Calculated properties

[BEEF-vdW] LaZr8 (space group I4/mmm): mean density of states in a window of roughly ±0.4 eV centred on EF = 1.457 states/eV per atom
[DFT (PBEsol)] Ti2Ni3Cu3 (space group R32) (remark: without LO-TO splitting): ω_max(Γ) = 346 cm-1